Within PET-OMat-S (machine-learned potential), S on the P site (SP) (site 3 of 3) in As1 B5 P3 Sb1 (R3m) (1/12 substitution) is found to have an energy of substitution of 1.6 eV.

Within LDA, C2 N1 Y6(010) (C2/m) (3.5 Å thin film) is found to have an average DOS within approximately ±0.2 eV of the Fermi level of 1.099 states/eV per atom.

As substituting for Se (next to 4 Zn) in Cd2Zn2SSe3 (P3m1) (1 in 12) was studied in PBEsol (remark: doubtful), where its net spin magnetization integrated over the cell equals 0.488 Bohr magnetons and its maximum spin magnetic moment on a single atom equals 0.101 Bohr magnetons.

Within PBEsol+DMFT, RhNi3Pd2 (P4/mmm) is found to have a maximum PM-phase persistent d-shell moment of 0.560 Bohr magnetons, a largest unscreened (instantaneous) d-shell local moment of 1.284 Bohr magnetons and a quasiparticle mass enhancement factor m*/m_b of 1.875.

Mn on the Mo site (MnMo) (site 1 of 2) in C7 Mo2 Nb1 Ta4 (Cm) (1/6 substitution) was studied in HSE06, where its average DOS within approximately ±0.4 eV of the Fermi level equals 0.281 states/eV per atom, its spin polarisation of the electronic states near the Fermi level equals 0.65 %, its net spin magnetization integrated over the cell equals 4.416 Bohr magnetons and its maximum spin magnetic moment on a single atom equals 3.841 Bohr magnetons.

Ag1 Ga1 Zn1(112̄0) (P3m1) (7.3 Å thin film) was studied in r²SCAN, where its work function equals 4.0 eV.

La2 Ni2 O5(110) (P4₂/m) (9.3 Å thin film) was studied in HISS+SOC, where its IP equals 4.4 eV.

Sc substituting for Fe (site 1 of 2) in Fe3O4 (Amm2) (1 in 18) was studied in HSE06, where its average DOS within approximately ±0.4 eV of the Fermi level equals 0.018 states/eV per atom, its net spin magnetization integrated over the cell equals 5 Bohr magnetons and its maximum spin magnetic moment on a single atom equals 4.101 Bohr magnetons.